Simulation summary

gas-phase reaction Sb(OMe)3 → Sb(OMe)2 + OMe | PBE0-D3(BJ) | r(Sb-O), leaving ligand, reactant geometry 1.960 Å | overall Wiberg-Mayer bond order between the leaving ligand and the rest of the complex 0.72 | relaxed bond force constant k_relaxed for the bond that dissociates 303 N/m | atoms-in-molecules (AIM) charge on the leaving ligand in the reactant -0.65 e | D_e (frozen fragment geometries) 326 kJ/mol
gas-phase reaction Sb(OSiMe3)3 → Sb(OSiMe3)2 + OSiMe3 | PBE0-D3(BJ) | r(Sb-O), leaving ligand, reactant geometry 1.942 Å | overall Wiberg-Mayer bond order between the leaving ligand and the rest of the complex 0.72 | relaxed bond force constant k_relaxed for the bond that dissociates 310 N/m | atoms-in-molecules (AIM) charge on the leaving ligand in the reactant -0.66 e | D_e (frozen fragment geometries) 404 kJ/mol
gas-phase reaction SbCl2(OH) → SbCl2 + OH | PBE0-D3(BJ) | r(Sb-O), leaving ligand, reactant geometry 1.932 Å | overall Wiberg-Mayer bond order between the leaving ligand and the rest of the complex 0.81 | relaxed bond force constant k_relaxed for the bond that dissociates 348 N/m | atoms-in-molecules (AIM) charge on the leaving ligand in the reactant -0.60 e | D_e (frozen fragment geometries) 355 kJ/mol
gas-phase reaction SbMe2(OEt) → SbMe2 + OEt | PBE0-D3(BJ) | r(Sb-O), leaving ligand, reactant geometry 1.980 Å | overall Wiberg-Mayer bond order between the leaving ligand and the rest of the complex 0.73 | relaxed bond force constant k_relaxed for the bond that dissociates 291 N/m | atoms-in-molecules (AIM) charge on the leaving ligand in the reactant -0.64 e | D_e (frozen fragment geometries) 295 kJ/mol
gas-phase reaction SbH2(OiPr) → SbH2 + OiPr | PBE0-D3(BJ) | r(Sb-O), leaving ligand, reactant geometry 1.957 Å | overall Wiberg-Mayer bond order between the leaving ligand and the rest of the complex 0.78 | relaxed bond force constant k_relaxed for the bond that dissociates 317 N/m | atoms-in-molecules (AIM) charge on the leaving ligand in the reactant -0.62 e | D_e (frozen fragment geometries) 278 kJ/mol